First-principles data

1. Mn2VZn (P4/mmm): r²SCAN log moment slope with log volume 0.79, hydrostatic bulk modulus 101 GPa
2. Cl6Hg3NpSe2 (C2/m): r2SCAN+rVV10 magnetisation 0.10 T
3. Li2Ag3NpS6 (C2/m): HSE06 calculated band gap 0.0 eV
4. BiP4Sc6 (Cmcm): r²SCAN resistivity times mean free path along worst axis 108 ×10⁻¹⁶ Ω m²
5. ZrSe2 (P21/m): r²SCAN bulk modulus 66 GPa
6. NaTl2In3Br6 (C2/m): r2SCAN+rVV10 nearest neighbours (Na–Br) 2.91 Å, nearest neighbours (In–Br) 3.13 Å, nearest neighbours (Tl–Br) 3.23 Å
7. HoPt2Si (Pnma): r²SCAN colour CIELAB (L*) 76, colour CIELAB (a*) -1, colour CIELAB (b*) 2, colour CIELAB (C*) 3
8. Ni3CuGe (Cmcm): r²SCAN colour CIELAB (L*) 79, colour CIELAB (a*) 0.00, colour CIELAB (b*) 5, colour CIELAB (C*) 5
9. In3Mg5 (Fmmm): r²SCAN permittivity at 633 nm (ε1) -35, permittivity at 633 nm (ε2) 26
10. Au5PdZn8 (I-4): r²SCAN field gradient Vzz (Pd) -0.18 ×10²¹ V/m², field gradient's asymmetry (Pd) 0.00, quadrupole coupling size (Pd) 2.82 MHz, highest NQR line (Pd) 0.845 MHz
11. Ni2Sr5 (C2/c): r²SCAN plasma frequency 1.93 eV, rms Fermi velocity 2.89 ×10⁵ m/s, resistivity times mean free path 40.3 ×10⁻¹⁶ Ω m², lowest plasma frequency 1.64 eV, highest plasma frequency 2.09 eV, resistivity times mean free path along best axis 35.2 ×10⁻¹⁶ Ω m²
12. As3Ga5Te3 (Pmm2): HSE06 calculated least direct gap 0.43 eV, calculated band gap with spin-orbit coupling 0.38 eV, calculated least direct gap with spin-orbit coupling 0.42 eV
13. Sr4Cu3Au (Pmm2): r²SCAN elastic constant (C11) 60.7 GPa, elastic constant (C12) 23.9 GPa, elastic constant (C13) 23.1 GPa, elastic constant (C22) 52.7 GPa, elastic constant (C23) 23.8 GPa, elastic constant (C33) 39.9 GPa
14. FeI4Zn (I-4): r2SCAN+U+rVV10 field gradient Vzz (Zn) 0.057 ×10²¹ V/m², field gradient's asymmetry (Zn) 0.02, quadrupole coupling size (Zn) 0.169 MHz, highest NQR line (Zn) 0.051 MHz, field gradient Vzz (Fe) 19.3 ×10²¹ V/m², field gradient's asymmetry (Fe) 0.00
15. Ba2IrN2 (I4/mmm): r²SCAN quadrupole coupling size (N) 3.27 MHz, highest NQR line (N) 2.45 MHz
16. Hf3N8Y5 (R-3m): r²SCAN (remark: metallic, and in good metals electrons carry most of the heat) bulk over shear modulus 1.36, longitudinal sound speed 6.97 km/s, transverse sound speed 4.24 km/s, mean sound speed 4.69 km/s, Debye temperature 589 K, minimum lattice thermal conductivity 1.5 W/(m K)